Task: estimate the rev-vdW-DF2 result for CH3CHI on the (111) surface of rhodium precovered with 6.0 chlorine atoms per nm² (1.01 nm² cell).
Answer: net Bader charge on the adsorbate 0.14 e, work function change on adsorption -0.29 eV and highest harmonic wavenumber of the adsorbate 3019 cm-1

Q: What does rev-vdW-DF2 give for H2O adsorbed on the (211) face of iridium already covered with 1.6 cyclopentadienyl ligands per square nanometer (1.82 nm² cell)?
A: The net Bader charge on the adsorbate is 0.05 e, the work function change on adsorption is -0.06 eV and the highest harmonic wavenumber of the adsorbate is 3531 cm-1.

Task: estimate the rev-vdW-DF2 result for Mo(CH2CHCHCH2)3 adsorbed on Mo(110) precovered with 9.1 O per nm² (1.75 nm² cell).
Answer: net Bader charge on the adsorbate -1.08 e, work function change on adsorption -0.92 eV and highest harmonic wavenumber of the adsorbate 3143 cm-1